DFT results

| compound | symmetry | system | method | E_surf [J/m²] |
|---|---|---|---|---|
| BaNiSn3 | I4mm | (103) surface, no spin | PBE | 0.64 |
| rhombohedral CoRbS2 | R-3m, rhombohedral | (10-11) slab, NM calculation | r²SCAN+rVV10 | 0.51 |
| orthorhombic AlBrSe2Tl2 | Cccm, orthorhombic | (110) slab, a different cut | r²SCAN+rVV10 | 0.24 |
| hexagonal Ru3Si2Th | P6/mmm, hexagonal | (20-21) slab | r²SCAN+rVV10 | 2.25 |
| orthorhombic WP2 (tungsten diphosphide) | Cmc2_1, orthorhombic | (021) slab | r²SCAN+rVV10 | 1.92 |
| W2CO2 | P-6m2 | (0001) surface | r2SCAN | 10.26 |
| hexagonal AlPt2Zr | P6_3/mmc, hexagonal | (10-13) slab | r2SCAN | 1.95 |
| tetragonal GeSbZr | I4/mmm, tetragonal | (001) slab | r²SCAN+rVV10 | 1.23 |
| hexagonal AuLaSi | P6_3/mmc, hexagonal | (10-11) slab | PBE | 1.15 |
| hexagonal CaCuSb | P6_3/mmc, hexagonal | (0001) slab | r²SCAN+rVV10 | 1.06 |
| potarite (HgPd) | - | (100) slab | PBE | 0.83 |
| Rb3Cu8S6 | C2/m | (100) surface | PBE | 0.19 |
| cubic Os2Y | Fd-3m, cubic | (111) slab | PBE | 2.01 |
| cubic NiReZr2 | Fm-3m, cubic | (331) slab | r²SCAN+rVV10 | 2.44 |
| Sc3BTe | Pm-3m | (210) surface | r²SCAN+rVV10 | 1.34 |
| tetragonal AuNa2 | I4/mcm, tetragonal | (110) slab | PBE | 0.34 |
| orthorhombic NiSiSr | Pnma, orthorhombic | (100) slab, NM calculation | r2SCAN | 0.90 |
| tetragonal Ni2Si2Tb | I4/mmm, tetragonal | (112) slab, NM calculation | r2SCAN | 1.82 |
| cubic CeRh3 | Pm-3m, cubic | (111) slab | PBE | 1.56 |
| orthorhombic PdPtSi | Pnma, orthorhombic | (100) slab | r2SCAN | 1.55 |
| rhombohedral PtV9 | R-3m, rhombohedral | (0001) slab | PBE | 2.54 |
| Hf2Se | P-3m1 | (0001) surface | r²SCAN+rVV10 | 1.34 |
| cubic PbF2 (lead(II) fluoride) | Fm-3m, cubic | (111) slab | r²SCAN+rVV10 | 0.37 |
| LaRhSi | P213 | (110) surface | r²SCAN+rVV10 | 1.55 |